Calculations on RhTa$_5$ (Cmmm, No. 65) with DFT-r2SCAN yield a cell volume per atom of 17.2 Å³/atom.